Computed values

Compound  System  Theory  Remark  Thermochemical threshold at 0 K [eV]
dissociative electron attachment to gas-phase Pd(OH)2 producing Pd(OH)⁻ and OH  -  ωB97M-V//ωB97X-D3(BJ)  not checked against measurements  1.14
e + BaI → Ba+ + I- + e (ion-pair production, gas phase)  -  PBE0-D3(BJ)//ωB97X-D3(BJ)  not checked against measurements; the neutral has a lower form  5.56
formation of the InH⁺/H⁻ ion pair in electron collisions with free InH2 molecules  -  CCSD(T)//ωB97X-D3(BJ)  not checked against measurements  8.67
dissociative electron attachment to gas-phase SnH3(NH2) producing SnH3⁻ and NH2  -  CCSD(T)//ωB97X-D3(BJ)  not checked against measurements  1.27
dissociative electron attachment to gas-phase SbCl yielding Cl⁻ and Sb  -  ωB97M-V//ωB97X-D3(BJ)  not checked against measurements  -0.43
gas-phase dissociative electron attachment e⁻ + Mo(NtBu)(NMe2)2 → Mo(NMe2)2⁻ + NtBu  -  PBE0-D3(BJ)//ωB97X-D3(BJ)  not checked against measurements; the double hybrid and the other functionals disagree; a ground state's spin is unsure  4.03
gas-phase ion-pair formation e⁻ + disilazane → SiH3NH⁺ (rearranged) + SiH3⁻ + e⁻  -  ωB97M-V//ωB97X-D3(BJ)  not checked against measurements  8.98
Cl atom elimination from TaOCl3 upon gas-phase electron capture to leave the TaOCl2⁻ anion  -  CCSD(T)//ωB97X-D3(BJ)  not checked against measurements  2.82
the gas-phase dissociative electron attachment e⁻ + C2F3Cl → CFCl + CF2⁻  parent molecule: chlorotrifluoroethylene  PBE0-D3(BJ)//ωB97X-D3(BJ)  not checked against measurements  3.53
gas-phase dissociative electron attachment e⁻ + TiMe4 → TiMe3⁻ + CH3  -  r²SCAN-D4//ωB97X-D3(BJ)  not checked against measurements; a ground state's spin is unsure  2.30
the gas-phase dissociative electron attachment e⁻ + CoBr(CO) → CoBr⁻ + CO  -  CCSD(T)//ωB97X-D3(BJ)  not checked against measurements; a ground state's spin is unsure  0.38
the gas-phase ion-pair formation e⁻ + Bi(OH) → Bi⁺ + OH⁻ + e⁻  -  CCSD(T)//ωB97X-D3(BJ)  not checked against measurements; an atom's spin-orbit lowering may be too small  8.20
gas-phase dissociative electron attachment e⁻ + Sn(tBu)(NMe2)2 → Sn(tBu)(NMe2) + NMe2⁻  -  B2GP-PLYP-D3(BJ)//ωB97X-D3(BJ)  not checked against measurements  0.71
gas-phase ion-pair formation e⁻ + SbEtCl2 → SbCl2⁻ + C2H5⁺ + e⁻  -  PBE0-D3(BJ)//ωB97X-D3(BJ)  not checked against measurements; a ground state's spin is unsure  8.71
gas-phase dissociative electron attachment e⁻ + InH2(SMe) → InH(SMe) + H⁻  -  PBE0-D3(BJ)//ωB97X-D3(BJ)  not checked against measurements  2.26
gas-phase dissociative ionization e⁻ + n-C3F7OCF=CF2 → CF2OCFCF2⁺ + C2F5 + 2 e⁻  parent molecule: perfluoro(propyl vinyl ether)  B2GP-PLYP-D3(BJ)//ωB97X-D3(BJ)  this method's mean absolute error is over its lab check's limit  11.77